Q: What does PBE give for Cu7Sb2S9 in C2, no. 5?
A: The magnetic moment is 0.00 μB/atom.

Task: estimate the r²SCAN+rVV10 result for K2NbVN4 in Pmma.
Answer: shear modulus G 38 GPa and E-modulus 98 GPa

Task: estimate the r²SCAN+U+rVV10 result for NiVBr6 in R-3 (remark: the magnetic order is undecided).
Answer: magnetic moment 0.12 μB/atom

Q: What does PBEsol+DMFT at 600 K, paramagnetic give for FeNbV2O8 in Imm2, no. 44 (double counting: following, kelvin: 600)?
A: The PM-phase electronic gap within DMFT is 0.3 eV, the largest persistent on-site moment along one axis in the paramagnetic DMFT solution is 4.6 μB and the max. local √⟨m_z²⟩ (DMFT) is 4.67 μB.

Q: What does HSE06 give for Cs2NaInSb2 in Ibam?
A: The computed VBM–CBM gap is 1.29 eV.

Task: estimate the r²SCAN+U result for Li3Cr2O5 in P-1, no. 2.
Answer: E_form -2.29 eV/atom

Q: What does r²SCAN give for Cs2BiClF4 in Amm2?
A: The E_form is -2.62 eV/atom.

Task: estimate the PBEsol result for Mg2CdBi2 in P3m1.
Answer: D_calc 6.94 g/cc and total DOS at the Fermi energy 0.19 per eV per atom